Simulation summary

K$_{11}$In(PO$_4$)$_4$ in P1 was studied in HSE06 hybrid DFT, where its calculated minimum direct band gap equals 4.75 eV.
anti-rutile dititanium nitride (spin-orbit: if heavy) was studied in r2SCAN meta-GGA, where its phonon-limited resistivity at 300 K along the most conductive direction (r2SCAN, with any spin-orbit correction) equals 12.91 μΩ cm, its resistivity anisotropy ρ$_{max}$/ρ$_{min}$ (r2SCAN, with any spin-orbit correction) equals 2.90, its phonon-limited resistivity at 77 K from the Ziman formula (r2SCAN, including any spin-orbit correction) equals 1.46 μΩ cm, its phonon-limited TCR at 300 K (r2SCAN, including any SOC correction) equals 0.451 % per K, its electron transport relaxation time τ$_{tr}$ at 300 K (Drude model, r2SCAN, incl. any SOC correction) equals 13.7 fs and its Drude plasma frequency from r2SCAN, SOC-corrected where applicable equals 3.95 eV.
Ni2In-type MnCoSi in P63/mmc was studied in r2SCAN meta-GGA, where its heat of formation equals -0.37 eV per atom.
Within r2SCAN meta-GGA, ScCoB$_4$ in Pbam is found to have a mean atomic volume of 8.6 Å³ per atom.
The (001) surface of Ag3Zn3In in I4mm (another cut) was studied in r2SCAN meta-GGA, where its surface formation energy equals 0.75 J m⁻².
the Cu$_3$NiO$_6$(021) surface in Cmmm was studied in r2SCAN meta-GGA, where its E$_{vac}$ − E$_F$ equals 6.36 eV.
Within r2SCAN meta-GGA, Ru$_3$OsGa$_4$Al$_4$ in P4mm is found to have a shear modulus of elasticity of 133 GPa and a Young's modulus of 323 GPa.
Within r2SCAN meta-GGA, ZnCoMn$_5$N$_7$ in Cm is found to have a mean atomic volume of 9.0 Å³ per atom.
the Hf$_3$RhO(001) surface in Cmcm was studied in GGA-PBEsol, where its E$_{vac}$ − E$_F$ equals 3.30 eV.
The (102) surface of NiZnAl4 in P4/mmm (no spin) was studied in r2SCAN meta-GGA, where its E$_{vac}$ − E$_F$ equals 4.24 eV.
Within r²SCAN with independent particles and r²SCANh's gap, where absorption reaches 1 per μm, NdWN$_3$ in Pna2$_1$ (gap: own, wavelength: 1550, thickness: 500) is found to have an optical absorption edge taken at α = 1 μm⁻¹ of 2.14 eV.
Tl$_3$InSb$_2$Te$_2$Se$_4$ in P2/m was studied in r2SCAN meta-GGA, where its shear modulus of elasticity equals 13 GPa and its Young's modulus equals 34 GPa.